[r2SCAN] AgSmAs2 (space group Pnma): V/N = 21.3 A^3/atom